{"compound": "monoclinic Li₂Mg₅Ga₄Te₁₂", "space_group": "No. 7", "method": "DFT-r2SCAN", "ρ [g/cm^3]": 4.36, "formation energy with respect to competing phases [meV/atom]": 13, "atomisation energy per atom [eV/atom]": 2.98}
{"compound": "monoclinic Be₂Ga₂Al₄O₁₁ (111) surface", "space_group": "No. 15", "method": "DFT-r2SCAN", "E_surf [J m⁻²]": 1.80}
{"compound": "tetragonal La₂FeO₄ (103) surface", "space_group": "No. 139", "method": "RPBE", "E_ads(O) from RPBE [eV]": 0.01, "CO adsorption energy (RPBE) [eV]": -0.55, "E_ads(O) − E_ads(CO) (RPBE) [eV]": 0.56}
{"compound": "tetragonal LiCuZnTe₂", "space_group": "No. 115", "method": "DFT-HSE06", "cell volume per atom [Å³ per atom]": 23.8}
{"compound": "orthorhombic Na₂CuP", "space_group": "No. 62", "method": "DFT-r2SCAN", "net magnetization [μB per atom]": 0.00}
{"compound": "orthorhombic TiMoGa₆", "space_group": "No. 63", "method": "DFT-r2SCAN", "elastic shear modulus [GPa]": 56, "Young's modulus E [GPa]": 144}
{"compound": "triclinic Sc₁₃Hf₁₅N₂₉", "space_group": "No. 1", "method": "r2SCAN+rVV10", "cell volume per atom [Å³ per atom]": 11.5}
{"compound": "Ti2TaNb2O7(PO4)3", "space_group": "P2/c", "method": "DFT-r2SCAN", "bulk elastic modulus [GPa]": 123}
{"compound": "rock-salt ZrN (100) surface", "system": "sites: 1", "method": "RPA, on RPBE's structures", "hydrogen adsorption energy in the random phase approximation [eV]": -0.08}
{"compound": "tetragonal Ag₂ZnSiSe₄", "space_group": "No. 82", "system": "face: (0 0 1)", "method": "r2SCAN+rVV10", "A({001})/A_total from the Wulff construction [%]": 1}
{"compound": "tetragonal TaW₂Pd (001) surface", "space_group": "No. 131", "method": "DFT-r2SCAN", "WF [eV]": 4.30}
{"compound": "Ta35AgTe5Se5", "space_group": "I4", "method": "r2SCAN+rVV10", "net magnetization [μB per atom]": 0.00}